First-principles data

CsPbBr2Cl in P4/mmm by MACE-MPA-0 (machine-learned potential) (remark: doubtful: the cell and its end members may not have kept one structure) → ΔH_mix relative to CsPbBr₃ (Pm3̄m) and CsPbCl₃ (Pm3̄m) 0.149 meV/atom
AlGaMgO₄ in R3m, (112̄0) surface plane, film thickness 4.8 Å by PBE → ⟨d_NN⟩ 1.842 Å, separation of the film's two opposite outermost atomic planes 4.689 Å, shortest interatomic distance d_min 1.734 Å
Sn₂Cu₅Te₇ in C2, In_Cu center (site 2 of 3), 20% In doping by PBEsol → unit-cell parameter a 13.77 Å, b-axis length 6.172 Å, length of lattice vector c 9.794 Å, average distance from the dopant site to its 4 nearest neighbors 2.830 Å, relative change in mean atomic volume 7.827 %
Be2Zn4Te2SSe3 in Cm by PBE+D3 (remark: doubtful: it includes the strain energy of another functional's geometry) → ΔH_mix relative to Be₂Zn₄S₃Se₃ (P1) and Be₂Zn₄Te₃Se₃ (P1) 43.77 meV/atom
CoFe, slab cut parallel to the (110) plane, thickness ~10 Å, Mo replacing the outermost Fe atoms by r2SCAN → computed energy band gap 0.00 eV
IrPtGeSi in Pmn21, (100) surface, 10.8 Å film by PBEsol → electron work function 4.91 eV
Pb2MgSeTe2 in I4mm, (110) surface, 6.3 Å film by PBE → computed minimum vertical band gap 1.486 eV
TaWMoP₃ in P3m1, V_Mo (q = 0) center, relative to the pure elements, supercell of 24 atoms by LDA → E_f 2.50 eV
FeB-type ZrSi, (100) surface plane, film thickness 13.9 Å by PET-OMAD-S (machine-learned potential) → specific surface energy 2.37 J m-2
SiGe in Pmma, (100) surface plane, H-terminated 7.9 Å slab by PBE → film thickness t between the outermost non-hydrogen atom centers 5.941 Å, minimum interatomic distance excluding H atoms 2.359 Å
WMo3N2 in Imm2 by PBE → DOS near E_F (about ±0.2 eV) 0.543 states/eV per atom
SiGe₃ in P4̄m2 by PBEsol → Hill shear modulus 52.40 GPa, Hill-averaged Young's modulus 127.6 GPa, alloy formation energy referenced to the Fd3̄m phases of silicon and germanium 14.99 meV/atom, Poisson's ratio (Voigt–Reuss–Hill average) 0.218, polycrystalline longitudinal elastic wave velocity v_l 5.618 km/s, polycrystalline transverse sound velocity 3.375 km/s